crystal	space group	system	theory	remark	net moment [μB/atom]
Fe3GaCd2	P4/mmm	-	r²SCAN	doubtful: the cells may differ in a second way, such as a distortion that only some of them made, so their differences needn't come from the stated change	1.4
Ni₅Si	C2/m	-	r²SCAN	-	0.3
LuFeC₂	P4/nmm	-	r²SCAN	-	0.5
2H-CuCrO₂	-	uudd state	r²SCAN	-	0.0
Ba₂CoZnSe₆	Fm3̄m	-	SOGGA11	-	0.1
MnRu2Li	R-3m	at 9 GPa	r²SCAN	-	0.0
TaMn₂Ga	Fm3̄m	-	GGA-PBEsol	-	0.5
Fe₉Al₂Pt	P3̄m1	-	LDA (VWN)	-	1.7